DFT results

KLa7Pt2Rh2Te6 (P-3m1) was studied in r²SCAN+D4, where its surface energy of the lowest termination of the easiest face equals 0.49 J/m².
Within r2SCAN, LaAc2V2N6 (#12) is found to have a surface energy of the lowest termination of the easiest face of 0.63 J/m² and a work function of the lowest termination of the easiest face of 1.22 eV.
Within r²SCAN+rVV10, BaAc3SbTe3 (#123) is found to have a surface energy of the lowest termination of the easiest face of 0.40 J/m² and a work function of the lowest termination of the easiest face of 1.99 eV.
Within r2SCAN, La3Al2N3 (I4/mmm) is found to have a surface energy of the lowest termination of the easiest face of 0.63 J/m² and a work function of the lowest termination of the easiest face of 2.08 eV.
Ti4Au2SiC2 (#194) was studied in r2SCAN, where its surface energy of the lowest termination of the easiest face equals 0.85 J/m² and its work function of the lowest termination of the easiest face equals 3.78 eV.
Within r²SCAN+rVV10, dicalcium nitride (#166) is found to have a surface energy of the lowest termination of the easiest face of 0.56 J/m² and a work function of the lowest termination of the easiest face of 3.56 eV.
Within r2SCAN, YNb2Pd9 (#139) is found to have a surface energy of the lowest termination of the easiest face of 1.53 J/m², a work function of the lowest termination of the easiest face of 4.41 eV and a share of Pd in the easiest face as seen from above of 96 %.
Within r2SCAN, Pd9Zn9Si2 (I4mm) is found to have a surface energy of the lowest termination of the easiest face of 1.32 J/m², a work function of the lowest termination of the easiest face of 4.58 eV and a share of Si in the easiest face as seen from above of 12 %.
Within r2SCAN, ordered Ba0.5Sr0.5Zr4Tc3Bi (#51) is found to have a surface energy of the lowest termination of the easiest face of 0.27 J/m².
CsTa8Te12 (#2) was studied in r²SCAN+rVV10, where its surface energy of the lowest termination of the easiest face equals 0.17 J/m².
Within r2SCAN, La3O4 (R-3m) is found to have a surface energy of the lowest termination of the easiest face of 0.69 J/m² and a work function of the lowest termination of the easiest face of 2.57 eV.
BaLaY4O8 (#26) was studied in r2SCAN, where its surface energy of the lowest termination of the easiest face equals 0.77 J/m² and its work function of the lowest termination of the easiest face equals 3.06 eV.
Within r2SCAN, CaYO2 (#166) is found to have a surface energy of the lowest termination of the easiest face of 0.61 J/m² and a work function of the lowest termination of the easiest face of 3.40 eV.
beta-tungsten monoboride (#63) was studied in r2SCAN, where its surface energy of the lowest termination of the easiest face equals 2.32 J/m² and its work function of the lowest termination of the easiest face equals 4.78 eV.
Within PBEsol, La3As2Se (#71) is found to have a surface energy of the lowest termination of the easiest face of 0.65 J/m² and a work function of the lowest termination of the easiest face of 2.96 eV.
Within r2SCAN, SrY2Zr6N9 (C2/m) is found to have a surface energy of the lowest termination of the easiest face of 0.98 J/m² and a work function of the lowest termination of the easiest face of 1.45 eV.
CaMo4Ru45Os6 (#187) was studied in r2SCAN, where its surface energy of the lowest termination of the easiest face equals 0.97 J/m² and its work function of the lowest termination of the easiest face equals 1.99 eV.
Sr5Ti4TaN10 (#85) was studied in r2SCAN, where its surface energy of the lowest termination of the easiest face equals 0.70 J/m².
LiEr3Ir2 (#164) was studied in r2SCAN, where its surface energy of the lowest termination of the easiest face equals 0.93 J/m², its work function of the lowest termination of the easiest face equals 3.53 eV and its share of Ir in the easiest face as seen from above equals 0.00 %.
Within r²SCAN+rVV10, Ba5La3Sb6 (#4) is found to have a surface energy of the lowest termination of the easiest face of 0.56 J/m² and a work function of the lowest termination of the easiest face of 2.19 eV.
Within r²SCAN+rVV10, SrTh13RuS13 (#63) is found to have a surface energy of the lowest termination of the easiest face of 0.57 J/m² and a work function of the lowest termination of the easiest face of 1.50 eV.
Ca3YO4 (#221) was studied in r2SCAN, where its surface energy of the lowest termination of the easiest face equals 0.61 J/m² and its work function of the lowest termination of the easiest face equals 2.97 eV.
Within r2SCAN, Ba4Tb8Rh12Ir11 (#10) is found to have a surface energy of the lowest termination of the easiest face of 0.27 J/m².
Within r²SCAN+rVV10, CaY6ThON7 (P4/mmm) is found to have a surface energy of the lowest termination of the easiest face of 0.96 J/m².
Within r2SCAN, CsNi2B2 (C2/m) is found to have a surface energy of the lowest termination of the easiest face of 0.26 J/m² and a work function of the lowest termination of the easiest face of 1.66 eV.
Within r2SCAN, SrSc7As4S4 (Cmmm) is found to have a surface energy of the lowest termination of the easiest face of 0.54 J/m² and a work function of the lowest termination of the easiest face of 1.73 eV.
Ba2Ac3As2S3 (#139) was studied in r2SCAN, where its surface energy of the lowest termination of the easiest face equals 0.33 J/m² and its work function of the lowest termination of the easiest face equals 1.58 eV.
Within r2SCAN, PdSi9 (#166) (element: Pd) is found to have a surface energy of the lowest termination of the easiest face of 1.13 J/m², a work function of the lowest termination of the easiest face of 4.64 eV and a share of Pd in the easiest face as seen from above of 71 %.
Within r2SCAN, HoHfPt6 (P4/mmm) is found to have a surface energy of the lowest termination of the easiest face of 1.80 J/m², a work function of the lowest termination of the easiest face of 4.51 eV and a share of Pt in the easiest face as seen from above of 74 %.
Within r²SCAN+rVV10, CsBa4LaSi6 (Pmmn) is found to have a surface energy of the lowest termination of the easiest face of 0.15 J/m².
BaCa9Ir20 (P-3m1) was studied in r2SCAN, where its surface energy of the lowest termination of the easiest face equals 0.30 J/m² and its work function of the lowest termination of the easiest face equals 1.50 eV.
Ti5C3O2 (#166) was studied in r2SCAN, where its surface energy of the lowest termination of the easiest face equals 1.64 J/m² and its work function of the lowest termination of the easiest face equals 4.63 eV.